| crystal | symmetry | case | experimental value | functional | remark | result |
|---|---|---|---|---|---|---|
| Al0.67Sc0.33N (wurtzite), B content 16.7% of cation sites | - | (0001) film, in-plane biaxial strain +1%, a single quasi-random Al24Sc16B8N48 configuration | - | HSE06 on r2SCAN+rVV10 geometries | this method missed its lab check | calculated band gap (counting any defect levels) 3.19 eV |
| reaction Al(CH3CH(CH2)CH3)2(Me-amd)* → Al(CH3CH(CH2)CH3)2* + Me-amd* on Al-terminated θ-CuAl2(001) | - | Me-amd: N,N'-dimethylacetamidinate | - | harmonic transition-state theory on rev-vdW-DF2 | this method missed its lab check on barriers; the path may rise further; only an estimate, as no saddle converged | 200 °C forward rate constant, log10(k/s⁻¹) 3.0; 300 °C forward rate constant, log10(k/s⁻¹) 4.7; 400 °C forward rate constant, log10(k/s⁻¹) 6.0; log10(k_rev/s⁻¹) at 300 °C, per site at unit coverages 3.5; log10 of the fraction of gas-phase collisions with the surface that lead to reaction at 300 °C -0.9 |
| N2(ads) on CoSi2(110) with Co/Si termination | - | - | - | r2SCAN+rVV10//rev-vdW-DF2 | the same calculation in rev-vdW-DF2 missed its lab check | chemisorption or physisorption energy (negative if bound) -0.71 eV; formation energy relative to NH3(g) and H2(g) 1.28 eV |
| CH3-functionalized a-SiO2 with 4.1 Si-CH3 sites per nm² | - | C atom (in C4H10Al; bonded to 2 H, C and Al; one of 2 alike) of reacted AlEt3 (split into C4H10Al (on O) and C2H5 (on Si)), adsorbate coverage of 0.69 per nm² | - | PBEsol ΔSCF on r2SCAN+rVV10 geometries | its lab check passed, but had no case like this; one small patch, and a learned potential made the glass; other products may be lower | C 1s binding energy (referenced to the vacuum level of the adsorbate-free surface, calibrated to one measured line) 289.19 eV |
| a-InGaZnO (In:Ga:Zn = 3:1:2) | - | O atom (bonded to 1 In, 1 Ga and 2 Zn at 1.88 to 2.32 Å), defect-free quenched configuration #4 | - | r2SCAN with semicore states | such values missed their lab check; a learned potential made the glass | ¹⁷O C_Q -2.48 MHz |
| a Si dangling bond (backed by three C) with added F near the interface of Al2O3 on 4H-SiC(0001) | - | 0.9 Å into the 4H-SiC from interface 1, the Si face, (0001), of 4H-SiC against Al2O3 | - | HISS | one site in one model; shallow levels aren't counted; a lower structure may be missing | thermodynamically stable charge state over the entire 4H-SiC band gap 0.00 e |
| gas-phase dissociation SiMe2Cl → SiMeCl + CH3 | - | - | - | ωB97M-V//ωB97X-D3(BJ) | not checked against measurements | BDE at 0 K 2.28 eV |
| Al3Ni | No. 62 | 0.2 at% Ni above stoichiometry | - | PBEsol + transition-state theory with r2SCAN vibrations | the same calculation in r2SCAN missed its lab check on diffusion in compounds; leaves out a mechanism that could be faster; a lower path may exist | Arrhenius activation energy of the a-axis net-transport diffusion coefficient (not the tracer one) of Al at 300 °C 1.88 eV; log₁₀(D_a / cm² s⁻¹) for net Al transport at 100 °C (non-tracer) -27.4; log₁₀(D_a / cm² s⁻¹) for net Al transport at 300 °C (non-tracer) -18.5; log₁₀(D_a / cm² s⁻¹) for net Al transport at 400 °C (non-tracer) -16.1 |
| SiO2-on-silicon system with (110) substrate orientation | - | O vacancy (charge 0; 0.2 Å into the amorphous SiO2 from the interface; nearest its centre are Si at 1.3 Å, Si at 1.4 Å and O at 2.2 Å) in a stack | - | PBEsol on HSE06 geometries | atoms' shifts narrowly missed their lab check; one small model of the interface | defect-induced O 1s BE shift in the initial-state approximation (one atom, 3.6 Å from the defect center) -0.01 eV; defect-induced Si 2p BE shift in the initial-state approximation (one atom, 3.8 Å from the defect center) 0.11 eV; defect-induced Si 2p BE shift without final-state effects (one atom 3.9 Å from the defect center, lower signed value of the 2 site types there) -0.07 eV; defect-induced chemical shift of the silicon 2p binding energy (initial state, one atom, higher-valued of 2 environments at 3.9 Å from the defect centre) 0.00 eV; defect-induced O 1s BE shift in the initial-state approximation (one atom, 4.1 Å from the defect center) 0.07 eV |
| gas-phase reaction Si(OCH3)3(CH2CH2CH3) + Si(OH)2(OSiH3)2 → Si(OCH3)2(CH2CH2CH3)(OSi(OH)(OSiH3)2) + CH3OH | - | second reactant: a molecular model of a geminal silanol; surface modeled: silica | - | ωB97X-D3(BJ) | - | distance between the newly bonded Si and O atoms in the first product 1.64 Å; MBO of the newly formed Si–O bond in product 1 1.14; Hirshfeld (stockholder) charge on the silicon atom at the site of reaction in the first product 0.53 e; length of the newly formed H–O bond in the second product 0.96 Å; second-product Mayer bond order for the newly created H–O bond 0.98 |
| gaseous WI2 | - | name: tungsten diiodide | - | ωB97M-V without VV10//ωB97X-D3(BJ) | not checked against measurements | static isotropic electronic polarizability α_iso 17.7 Å^3 |
| ZrAl3(1 1 2) surface | No. 139 | outer planes as cut: AlZr/Al2/AlZr/Al2 at depths of 0.0/0.7/1.4/2.1 Å, axes: 4.0 × 4.0 × 17.3 Å | ZrAl3 (phase not stated): work function 3.31 eV (1400 K, approximate) | optB88-vdW//rev-vdW-DF2 | not checked against measurements | WF 4.29 eV |
| wurtzite-type Al0.75Y0.25N(0001) capacitor with N-terminated TaN(111) electrodes at zero bias | - | single-domain film of 8 cation layers, zigzag-chain ordering of the minority cation, abrupt interfaces, rocksalt TaN coherently strained to the film | - | r2SCAN+rVV10 | this method missed its lab check; the electrode is strained by up to 7.8%; an electrode reconstructed; includes any change in the interface's bonding | switching-induced shift of the electron injection barrier (P away from minus toward the electrode) -0.31 eV; n-type SBH difference between polarization states (away from minus toward the electrode, scaled to large film thickness) -0.30 eV; λ_eff -0.012 Å |
| bare Ge(100) p(2×2) surface with tilted dimers | - | Si atom (in H8NSi3; bonded to 3 H and N; Si-N 1.75 Å) of reacted trisilylamine (split into H8NSi3 (on Ge) and H (on Ge)), adsorbate coverage of 0.78 per nm² | - | r2SCAN ΔSCF on r2SCAN+rVV10 geometries | its lab check passed, but had no case like this; other products may be lower | Si 2p3/2 binding energy (referenced to the vacuum level of the adsorbate-free surface, calibrated to one measured line) 106.12 eV |
| V–Y pair (neutral atoms, isolated) | - | spin treatment: unrestricted, state: lowest found | - | scalar-relativistic r2SCAN | - | ⟨S²⟩ at 0.25 Å 0.00; ⟨S²⟩ at 0.3 Å 0.00; ⟨S²⟩ at 0.35 Å 6.00; ⟨S²⟩ at 0.4 Å 6.01; ⟨S²⟩ at 0.45 Å 6.01; ⟨S²⟩ at 0.5 Å 0.00 |
| heavily arsenic-doped 3C-SiC (F-43m, doping concentration 1.5×10²¹ cm⁻³, 3.12% Si-site substitution) | - | neutral dopants in a periodic supercell, undoped r2SCAN lattice parameters, without SOC | - | TASK on r2SCAN geometries | the same calculation in HSE06 missed its lab check | Fermi level relative to the valence band maximum 2.634 eV; optical effective mass of the conduction electrons 0.351 m₀; bare plasma frequency ω_p 2.44 eV |
| low-density amorphous InGaZnO4 (5.24 g/cm³) | - | O atom (bonded to 1 In, 2 Ga and 1 Zn; 3.30 Å from the defect) at an O vacancy (charge +2; the missing O was bonded to 2 In and 2 Zn; nearest metals In at 2.4 Å, Zn at 2.4 Å, Zn at 2.5 Å, In at 2.7 Å and Ga at 3.4 Å) | - | HSE06 on r2SCAN geometries | such values missed their lab check; a learned potential made the glass | ¹⁷O C_Q 3.10 MHz |
| electron ionization of gaseous Si(OH)4 with neutral loss of Si(OH)3 to leave OH⁺ and 2 free electrons | - | - | - | ωB97M-V//ωB97X-D3(BJ) | not checked against measurements | E_th (thermochemical, 0 K) 18.88 eV |
| a (110) superlattice of rutile TiO2 and HfO2 | - | 3 and 1 cation planes in turn, stress-free, space group Pm, the ideal rutile cell's axes a ≤ b | - | DFT-LDA | the same calculation in PBEsol on the r2SCAN+rVV10 structure missed its lab check; the rutile cell can't hold a distortion that may lower it; its symmetry isn't settled | aa component of the electronic dielectric tensor 6.18; high-frequency dielectric constant along b 6.18; electronic (ion-clamped) permittivity along c 7.46 |
| amorphous In-Ga mixed oxide with a molar In-to-Ga ratio of 3:1 | - | O atom (bonded to 4 In; 3.52 Å from the defect) at an O vacancy holding two H (charge 0; as two H on metals; the missing O was bonded to 3 In; nearest metals In at 1.9 Å, In at 2.1 Å, In at 2.1 Å, In at 3.7 Å and In at 3.7 Å) | - | LAK on r2SCAN geometries | such values missed their lab check; a learned potential made the glass | ¹⁷O C_Q 1.44 MHz |
| 2L MoS2 (R-type, midpoint of the AbA BcB → AbA CaC path) | - | biaxial strain of +1%, stacking sequence read from the bottom up, capital letters denote anions | - | r2SCAN+rVV10 | not checked against measurements | total energy minus that of the AbA BcB stacking sequence 15.10 meV per unit cell; d_int (distance between the layers' facing atomic planes) 3.202 Å |
| surface reaction HfNCl2* + H* ⟶ HfNCl* + HCl* on the Hf/N-terminated HfN(100) slab | - | - | - | harmonic transition-state theory on rev-vdW-DF2 | this method missed its lab check on barriers; the program warned about an electronic state; freeing the products takes more than this barrier; a much lower path may exist; only an estimate, as no saddle converged; a reactant or product has no intact minimum | log10 of the forward rate constant in s⁻¹ at 200 °C, per site at unit coverages -19.2; log10 of the forward rate constant in s⁻¹ at 300 °C, per site at unit coverages -13.4; log10 of the forward rate constant in s⁻¹ at 400 °C, per site at unit coverages -9.4 |
| HfZrO4 | Pc | interstitial O, polar orthorhombic phase, Hf and Zr in alternate (001) planes, charge +1, spin 1/2, about C1 symmetry, nucleus: Hf with 7 O at 2.04 to 2.22 Å, 2.14 Å from the atom with the most spin | - | HSE06 hybrid DFT | this charge is never the stable one; the isotropic part lacks core polarization | hafnium-177 hyperfine interaction tensor eigenvalue closest to zero -2.51 MHz; hafnium-177 hyperfine interaction tensor eigenvalue with the middle absolute value -4.01 MHz; ¹⁷⁷Hf HFC principal value A_ii (greatest in magnitude) -4.82 MHz |
| dissociative electron ionisation of an isolated SiH3(OAc) molecule into SiH3⁺, neutral OAc and 2 outgoing electrons | - | - | - | CCSD(T)//ωB97X-D3(BJ) | not checked against measurements | E_th (thermochemical, 0 K) 13.01 eV |